Computed values

Calculations on I41/amd Sn(101) on P-31m Ta2N(0001), fit 2 with r2SCAN+rVV10 yield a work of separation (WoS) of 3.24 J/m², a minimum atom–atom distance between film and substrate of 2.75 Å and a work function of the film minus that of the substrate of -0.797 eV.
Calculations on MgB2(0001) (P6/mmm)/CoSn2(100) (I4/mcm), fit 2 with r2SCAN+rVV10 yield a work of separation (WoS) of 2.26 J/m², a minimum atom–atom distance between film and substrate of 2.38 Å and a work function of the film minus that of the substrate of 1.43 eV.
Calculations on Ag2O3(010) (Fdd2)/GaSb(110) (F-43m) with r2SCAN+rVV10 yield a work of separation (WoS) of 4.83 J/m², a minimum atom–atom distance between film and substrate of 1.77 Å and an interface dipole potential of 1.77 eV.
Calculations on V3B2(110) (P4/mbm)/NdRhO3(001) (Pnma) with r2SCAN+rVV10 (remark: this method failed a lab check: work of separation) yield a work of separation (WoS) of 5.60 J/m².
With r2SCAN+rVV10, we obtain for the CoAl(110)/Al-terminated V2AlC(0001) interface an interfacial cleavage energy of 3.65 J/m², a min(W_sep, 2γ_metal) of 3.65 J/m², a Young's contact angle of 68.6 degrees and an interface distance d_int of 2.14 Å.
Calculations on LaAlO3(110) (Pm-3m)/PtO2(110) (Pnnm) with r2SCAN+rVV10 yield a work of separation (WoS) of 2.19 J/m², a minimum atom–atom distance between film and substrate of 2.00 Å and an interface dipole potential of -2.05 eV.
With r2SCAN+rVV10, we obtain for P4/nmm LaOCl(001) on Pm-3m KZnF3(100) a work of separation (WoS) of 0.548 J/m², a minimum atom–atom distance between film and substrate of 2.52 Å and an interface dipole potential of -0.987 eV.
Calculations on GaSe(0001) (P-6m2)/BaAgP(0001) (P6_3/mmc) with r2SCAN+rVV10 yield a work of separation (WoS) of 0.458 J/m², a minimum atom–atom distance between film and substrate of 3.23 Å and an interface dipole potential of 2.43 eV.
With r2SCAN+rVV10, we obtain for TaAs2(20-1) (C2/m)/Cu(100) (Fm-3m), fit 4 a work of separation (WoS) of 2.50 J/m², a minimum atom–atom distance between film and substrate of 2.29 Å and a work function of the film minus that of the substrate of 0.406 eV.
With r2SCAN+rVV10, we obtain for Fm-3m LiCl(100) on Ia-3 Lu2O3(100) a work of separation (WoS) of 0.883 J/m², a minimum atom–atom distance between film and substrate of 1.75 Å and an interface dipole potential of -0.706 eV.
With r2SCAN+rVV10, we obtain for Pt(111) (Fm-3m)/Sr(0001) (P6_3/mmc) a work of separation (WoS) of 3.25 J/m², a minimum atom–atom distance between film and substrate of 2.78 Å and a work function of the film minus that of the substrate of 3.03 eV.
With r2SCAN+rVV10, we obtain for ZnS(100) (F-43m)/CaMnO3(010) (Pnma) a work of separation (WoS) of 1.47 J/m², a minimum atom–atom distance between film and substrate of 2.02 Å and an interface dipole potential of -0.965 eV.
With r2SCAN+rVV10, we obtain for the Sn(100)/SrO(110) interface (remark: this method failed a lab check: a work of adhesion's change between two substrates) an interfacial cleavage energy of 1.19 J/m², a min(W_sep, 2γ_metal) of 1.19 J/m² and a Young's contact angle of 0 degrees.
Calculations on Pb2OClF(111) (Cmme)/CaCd2As2(0001) (P-3m1) with r2SCAN+rVV10 yield a work of separation (WoS) of 0.512 J/m², a minimum atom–atom distance between film and substrate of 2.31 Å and an interface dipole potential of -0.875 eV.
With r2SCAN+rVV10, we obtain for the TiN(001)/TaN-terminated Ta2N(−12−11) interface an interfacial cleavage energy of 3.26 J/m², a min(W_sep, 2γ_metal) of 3.26 J/m², a Young's contact angle of 33.8 degrees and an interface distance d_int of 2.07 Å.
With r2SCAN+rVV10, we obtain for Au(100) (Fm-3m)/Ca4Bi2O(001) (I4/mmm) (remark: this method failed a lab check: work of separation) a work of separation (WoS) of 1.46 J/m².
With r2SCAN+rVV10, we obtain for Ni(111) (Fm-3m)/WC(10-10) (P-6m2) a work of separation (WoS) of 5.14 J/m², a minimum atom–atom distance between film and substrate of 1.96 Å and a work function of the film minus that of the substrate of -0.347 eV.
Calculations on Ag(110) (Fm-3m)/Ba2Bi2O5(100) (P2_1/c) with r2SCAN+rVV10 (remark: this method failed a lab check: work of separation) yield a work of separation (WoS) of 0.684 J/m².
With r2SCAN+rVV10, we obtain for InNbO4(010) (P2/c)/MgTe2(100) (Pa-3) a work of separation (WoS) of 0.970 J/m², a minimum atom–atom distance between film and substrate of 2.00 Å and an interface dipole potential of -0.435 eV.
With r2SCAN+rVV10, we obtain for Lu2O3(100) (Ia-3)/Na4OI2(001) (I4/mmm) a work of separation (WoS) of 0.588 J/m², a minimum atom–atom distance between film and substrate of 2.14 Å and an interface dipole potential of 0.961 eV.
With r2SCAN+rVV10, we obtain for Cu2ZnSiS4(010) (Pmn2_1)/InSe(0001) (R3m) a work of separation (WoS) of 0.257 J/m², a minimum atom–atom distance between film and substrate of 3.45 Å and an interface dipole potential of -0.0250 eV.
Calculations on LaCd(100) (Pm-3m)/NbAs2(20-1) (C2/m), fit 2 with r2SCAN+rVV10 yield a work of separation (WoS) of 3.00 J/m², a minimum atom–atom distance between film and substrate of 2.80 Å and a work function of the film minus that of the substrate of -2.10 eV.
With r2SCAN+rVV10, we obtain for CuSbS2(001) (Pnma)/GaP(100) (F-43m) a work of separation (WoS) of 0.907 J/m², a minimum atom–atom distance between film and substrate of 2.21 Å and an interface dipole potential of -0.0851 eV.
Calculations on Fm-3m MgS(100) on C2/c SrSiO3(11-1) with r2SCAN+rVV10 yield a work of separation (WoS) of 0.709 J/m², a minimum atom–atom distance between film and substrate of 1.95 Å and an interface dipole potential of 0.408 eV.
Calculations on P-3m1 Pr2O3(01-11) on I-42d AgAlTe2(110) with r2SCAN+rVV10 yield a work of separation (WoS) of 1.00 J/m², a minimum atom–atom distance between film and substrate of 1.74 Å and an interface dipole potential of -1.56 eV.
With r2SCAN+rVV10, we obtain for Ta2O5(111) (C2/c)/Ag2BaSnS4(001) (I222) a work of separation (WoS) of 0.765 J/m², a minimum atom–atom distance between film and substrate of 2.67 Å and an interface dipole potential of 0.203 eV.
Calculations on PbTiO3(100) (Pm-3m)/NaCl(100) (Fm-3m), fit 2 with r2SCAN+rVV10 yield a work of separation (WoS) of 0.379 J/m² and a minimum atom–atom distance between film and substrate of 2.52 Å.
Calculations on GaP(100) (F-43m)/TmN(100) (Fm-3m) with r2SCAN+rVV10 yield a work of separation (WoS) of 1.24 J/m², a minimum atom–atom distance between film and substrate of 1.98 Å and an interface dipole potential of 1.72 eV.
Calculations on KI(100) (Fm-3m)/KHgF3(100) (Pm-3m) with r2SCAN+rVV10 yield a work of separation (WoS) of 0.872 J/m², a minimum atom–atom distance between film and substrate of 2.46 Å and an interface dipole potential of 0.332 eV.
Calculations on GaN(11-20) (P6_3mc)/InGa3N4(010) (Cm) [wurtzite (11-20)] with r2SCAN+rVV10 yield a work of separation (WoS) of 3.92 J/m², a minimum atom–atom distance between film and substrate of 1.93 Å and an interface dipole potential of 0.214 eV.
With r2SCAN+rVV10, we obtain for Pnma SrRuO3(010) on P4mm BaTiO3(100) (remark: this method failed a lab check: work of separation) a work of separation (WoS) of 2.92 J/m².
With r2SCAN+rVV10, we obtain for PtCoO2(01-12) (R-3m)/Cu(111) (Fm-3m), fit 3 a work of separation (WoS) of 2.28 J/m², a minimum atom–atom distance between film and substrate of 1.97 Å and a work function of the film minus that of the substrate of 0.235 eV.